We ran PBEsol on BeZnSnGeP4(1 0 0) surface in #82 (10.8 Å thick layer) and found that its specific surface energy is 1.07 J/m2.
We ran PET-OMAD-S (machine-learned potential) on the (110) surface of Rh in Fm-3m (5.3 Å film) and found that its specific surface energy is 2.74 J/m2.
We ran PBE on InAl2P3(1 0 0) surface in #36 (17.9 Å thick layer) and found that its specific surface energy is 0.77 J/m2.
We ran PBE+D3 on silver diphosphide(0 0 1) surface in #14 (18.1 Å thick layer) (remark: doubtful: it includes the strain energy of another functional's geometry) and found that its specific surface energy is 1.22 J/m2.